Computed values

Within DFT-r2SCAN, an additional O atom in a-Ti47N33O20 (in one cell, highest saddle point of the easiest endless diffusion path, with Ti neighbours at 1.93, 2.00, 2.08 and 2.15 Å, ZPE neglected) (remark: not checked against measurements; an unconverged hop may be higher; exchange with the host's own atoms wasn't searched, and may be easier; for H in metallic glasses such barriers are mostly above the measured ones; a learned potential made the glass) is found to have a permeability activation energy EΦ per atom referenced to ³O2(g) of -2.15 eV.